{"formula": "monoclinic TlInPbBr₂I₂", "sg": "Cm, monoclinic", "xc": "DFT-r2SCAN", "average electron effective mass [m_0]": 0.54}
{"formula": "rhombohedral NaClF₆", "sg": "R3̄, rhombohedral", "xc": "PBEsol+D3(BJ)", "remark": "without LO-TO splitting", "top zone-centre optical mode [cm⁻¹]": 580}
{"formula": "trigonal CdHgMn₂Te₄", "sg": "P3m1, trigonal", "case": "using the CdHgZn₂Te₄ cell parameters", "xc": "SCAN", "magnetic moment [Bohr magnetons per atom]": 1.25}
{"formula": "orthorhombic Ba₃SrBi₂O", "sg": "Immm, orthorhombic", "xc": "DFT-HSE06", "ΔHf [eV atom⁻¹]": -1.61}
{"formula": "monoclinic Cu₂Ga₂SeTe₃", "sg": "C2, monoclinic", "case": "biaxially strained by -2.4% in the (001) plane", "xc": "DFT-PBEsol", "average volume per atom [Å^3/atom]": 24.7}
{"formula": "monoclinic Hg₂ZnSSe₂", "sg": "Cm, monoclinic", "xc": "TPSSh", "average volume per atom [Å^3/atom]": 26.3}
{"formula": "rhombohedral BaLa₂ZrO₆", "sg": "R3, rhombohedral", "xc": "DFT-HSE06", "ΔHf [eV atom⁻¹]": -3.43}
{"formula": "orthorhombic NiCu₃", "sg": "Cmmm, orthorhombic", "xc": "DFT-r2SCAN", "near-Fermi-level density of states (DOS, window half-width ≈ 0.2 eV) [states/eV per atom]": 0.508, "average Fermi velocity [10⁵ m/s]": 4.936, "isotropically averaged Drude plasma energy [eV]": 6.095, "direction-averaged resistivity scaling figure of merit (ρ0λ) [10⁻¹⁶ Ω m²]": 8.049, "ΔE (vs. I4/mmm phase) [meV/atom]": -4.89}
{"formula": "orthorhombic CdHg₃Te₄", "sg": "Pmm2, orthorhombic", "xc": "PET-OMat-S (machine-learned potential)", "remark": "without LO-TO splitting", "top zone-centre optical mode [cm⁻¹]": 136}
{"formula": "tetragonal BaSr₄Ca", "sg": "P4/mmm, tetragonal", "xc": "HSEsol", "near-Fermi-level density of states (DOS, window half-width ≈ 0.2 eV) [states/eV per atom]": 0.907}
{"formula": "triclinic Cu₄Zn₂Si₂Se₅S₃", "sg": "P1, triclinic", "xc": "DFT-PBEsol", "bulk modulus B [GPa]": 79}
{"formula": "CsRbCa2Bi2", "sg": "P4mm", "xc": "DFT-HSE06", "ΔHf [eV atom⁻¹]": -0.82}